r²SCAN+rVV10 predicts that the (102) surface of Hg3ZnTe4 [I-42m] has a surface energy of 0.30 J/m2.
r²SCAN gives a (102) slab of La3CoGa2 [P4/mmm] a surface energy of 0.87 J/m2.
r²SCAN gives a (0001) slab of MgTiGa2B3 [R-3m] a surface energy of 0.54 J/m2.
r²SCAN+rVV10 predicts that a (001) slab of Sc2Zr5S13 [P-1] has a surface energy of 0.28 J/m2.
r²SCAN predicts that a (001) slab of Sc5Ge2N4 [P4mm] has a surface energy of 0.24 J/m2.
r²SCAN+rVV10 gives a (102) slab of Sn9Te10 [P4/mmm] a surface energy of 0.36 J/m2.
r²SCAN predicts that a (320) slab of Zr5Pt2In4 [Pbam] has a surface energy of 1.59 J/m2.
r²SCAN predicts that a (0001) slab of Ti4V2Au5C5 [P6_3/mmc] has a surface energy of 0.88 J/m2.
r²SCAN+rVV10 predicts that a (110) slab of NaSn6Ge24MoTe32 [Cm] has a surface energy of 0.37 J/m2.
r²SCAN+rVV10 predicts that a (11-20) slab of ordered BeTe0.25Se0.75 [R3m] has a surface energy of 0.58 J/m2.
r²SCAN+rVV10 gives a (101) slab of Na2MgSiTe4 [I-4] (remark: perhaps lowered by a distortion) a surface energy of 0.32 J/m2.
r²SCAN predicts that a (101) slab of TaVO4 [I-4m2] has a surface energy of 1.00 J/m2.
r²SCAN+rVV10 predicts that a (110) slab of SnGe5 [P-1] has a surface energy of 1.18 J/m2.
r²SCAN predicts that a (10-10) slab of Ti2CrC3 [P6_3/mmc] has a surface energy of 2.47 J/m2.
r²SCAN predicts that the (01-12) surface of Pb16HgZr15O48 [R3] (remark: may be polar) has a surface energy of 0.82 J/m2.
r²SCAN predicts that a (010) slab of LiZn6RuMo16O56 [P1] (remark: may be polar) has a surface energy of 0.19 J/m2.
r²SCAN predicts that a (0001) slab of PbAs2O6 [P-31m] (remark: may be polar) has a surface energy of 1.79 J/m2.
r²SCAN predicts that a (01-14) slab of Zr6Ni7Sn6 [P3m1] (treated as non-magnetic) has a surface energy of 1.92 J/m2.
r²SCAN+rVV10 predicts that a (100) slab of Cs2Ge2SiO7 [Pmn2_1] has a surface energy of 0.51 J/m2.
r²SCAN+D4 gives a (010) slab of BiCu2SbS4 [Cm] a surface energy of 0.51 J/m2.
r²SCAN predicts that a (201) slab of Ta2O5 [Pnma] has a surface energy of 0.77 J/m2.
r²SCAN predicts that the (110) surface of Pd5Sb3 [C2/c] has a surface energy of 0.67 J/m2.
r²SCAN gives the (10-10) surface of LaAlN2 [P3121] a surface energy of 1.84 J/m2.
r²SCAN+rVV10 predicts that a (010) slab of Cs12Ag5BiCuTa5Te24 [F222] has a surface energy of 0.20 J/m2.
r²SCAN+rVV10 gives the (221) surface of Zr4Ni4Ge3Si [P-43m] (no spin) (remark: may be polar) a surface energy of 2.54 J/m2.
r²SCAN+rVV10 gives a (03-1) slab of Hf2Zr4SiBr12 [P-1] (remark: perhaps lowered by a distortion) a surface energy of 0.26 J/m2.
r²SCAN+rVV10 gives a (101) slab of LaOs2B2 [Fddd] a surface energy of 2.25 J/m2.
r²SCAN gives a (001) slab of Zr15GeO32 [I-42m] a surface energy of 1.39 J/m2.
r²SCAN gives a (11-22) slab of BaZnO2 [P3_121] a surface energy of 0.93 J/m2.
r²SCAN gives a (111) slab of Ta3WNi2N [Fd-3m] (treated as non-magnetic) a surface energy of 2.91 J/m2.
r²SCAN+U+rVV10 gives a (010) slab of CuMgO2 [Cmme] a surface energy of 1.36 J/m2.
r²SCAN gives a (100) slab of HfZr2Si [P4_2/n] a surface energy of 1.95 J/m2.